Calculated properties

At the DFT (r2SCAN) level, Y$_{2}$Ga$_{2}$Al (C2/m, no. 12) shows a log moment slope with log volume of -0.20 and a hydrostatic bulk modulus of 77.7 GPa.
According to DFT (r2SCAN), Ni$_{4}$PtZn (Cmmm, no. 65) has a log moment slope with log volume of 1.33 and a hydrostatic bulk modulus of 202 GPa.
At the DFT (r2SCAN) level, Ti6Ga2C (P-62m) shows a log moment slope with log volume of 10.4 and a hydrostatic bulk modulus of 144 GPa.
According to DFT (r2SCAN), Y$_{2}$Co$_{2}$In$_{3}$ (C2/m, no. 12) has a log moment slope with log volume of 1.24 and a hydrostatic bulk modulus of 73.1 GPa.
According to r2SCAN+rVV10, AgMn$_{2}$SnSe$_{4}$ (I$\bar{4}$2m, no. 121) has a log moment slope with log volume of 0.25 and a hydrostatic bulk modulus of 50.7 GPa.
At the DFT (r2SCAN) level, Nb$_{4}$MoFe (P4/mmm, no. 123) shows a log moment slope with log volume of 2.59 and a hydrostatic bulk modulus of 188 GPa.
According to DFT (r2SCAN), BaAgRu$_{2}$O$_{8}$ (C2/m, no. 12) has a log moment slope with log volume of 0.11 and a hydrostatic bulk modulus of 18.0 GPa.
At the DFT (r2SCAN) level, TiCu$_{4}$Zn$_{5}$ (P4/mmm, no. 123) shows a log moment slope with log volume of 1.09 and a hydrostatic bulk modulus of 129 GPa.